When an O vacancy in amorphous InGaZnO4 (mean over 5 sites with 3 In + 1 Zn around the O site) is calculated with hybrid DFT (HSE06) (remark: a learned potential made the glass; probably too shallow; leaves out levels buried in the valence band; some of its traps are shallow in r2SCAN, and may ionise in a larger cell), the filled Kohn-Sham defect level relative to the conduction band minimum (charge 0) is -1.51 eV.